| Compound | Symmetry | Theory | Remark | Result |
|---|---|---|---|---|
| NaInSe₂ | R3̄m | HSE06 | - | calculated VBM–CBM gap 1.88 eV |
| K₂BaHgSb₂ | Pmc2₁ | HSE06 | - | calculated VBM–CBM gap 0.31 eV |
| Na2MoO4 | Fd-3m | an optimally tuned hybrid (PBE-based, with a spin-orbit correction) | - | min. direct gap minus Eg (optimally tuned hybrid DFT) 0.02 eV |
| MgMnAl₂O₆ | R3 | r2SCAN+U | - | calculated minimum vertical gap between the valence and conduction bands 2.61 eV |
| KCo₄O₈ | P6₃/mmc | r2SCAN | - | atomic volume 13.3 Å³ per atom |
| CrTiO₂(OH)₃ | Cm | r2SCAN+rVV10 | - | magnetic moment 0.00 Bohr magnetons per atom |
| PbNiO3 | R3c | r2SCAN | - | maximum on-site magnetic moment 1.57 μ_B; saturation magnetic polarisation Js 0.00 T; absolute value of the spin polarization at EF 0.0 %; energy of the lowest non-ferromagnetic order relative to the ferromagnetic state -81 meV per magnetic atom |
| NaNi₂P | P6₃/mmc | r2SCAN | - | calculated VBM–CBM gap 0.00 eV |
| VReCl6 | P312 | r2SCAN+U | - | magnetic moment 0.00 Bohr magnetons per atom |
| Ta₄C₃O₂ | R3̄m | r2SCAN+rVV10 | - | ΔHf -1.31 eV per atom |
| ThI₂Br₂ | P4bm | r2SCAN+rVV10 | - | calculated density 6.02 g cm⁻³; ΔE vs. competing phases 69 meV/atom; atomization energy per atom 4.06 eV per atom |
| K₂MgSbI | P4/nmm | optB86b-vdW | - | ΔHf -0.98 eV per atom |
| CrF₂ | Pca2₁ | r2SCAN+U+rVV10 | - | calculated minimum vertical gap between the valence and conduction bands 2.01 eV |
| TiHgB | P63/mmc | r2SCAN | - | ΔHf -0.59 eV per atom |
| TbMnO₃ | Pnma | r2SCAN | 4f moments left out | magnetic moment 0.00 Bohr magnetons per atom |
| K₄BaF₆ | C2/m | HSE06 | - | ΔHf -3.07 eV per atom |
| ordered Hf₀.₅Zr₀.₅I₂ | Pm | HSE06 | - | ΔHf -0.95 eV per atom |
| Fe₂Hf₂Ta₂O₁₁ | P1̄ | PBE | - | maximum on-site magnetic moment 3.25 μ_B; saturation magnetic polarisation Js 0.00 T; energy of the lowest non-ferromagnetic order relative to the ferromagnetic state -58 meV per magnetic atom |
| Mg₅Ni₂Co₃O₉ | P4/mmm | a learned potential, which relaxed it where DFT didn't | - | volume of the structure optimised with an ML potential alone 9.31 Å³ per atom; formation energy (MLIP relaxation, no DFT) -2.111 eV per atom; MLIP E_hull (MLIP-relaxed structure) 66 meV/atom |
| Rb₃Ca₂Br₆F | I4/mmm | HSE06 | - | calculated VBM–CBM gap 5.41 eV |
| Li2FeCrO4 | P2/c | r2SCAN+U | - | magnetic moment 0.00 Bohr magnetons per atom |
| AcHCl₂ | P6₃/mmc | rev-vdW-DF2 | - | calculated difference between the minimum direct gap and the fundamental band gap of the freestanding monolayer 0.34 eV; isolated-layer ionization energy IE (work function if metallic) 7.48 eV; vacuum-level shift from one side of a freestanding layer to the other 0.00 eV; calculated band gap increase from bulk to freestanding monolayer 0.14 eV; 2D magnetization M2D of a freestanding layer 0 μB per nm² |
| CaMn₂N₂ | Imm2 | r2SCAN | - | calculated density 3.98 g cm⁻³; atomization energy per atom 4.24 eV per atom |
| LiAcZrO₄ | P4/nmm | PBEsol | - | magnetic moment 0.00 Bohr magnetons per atom |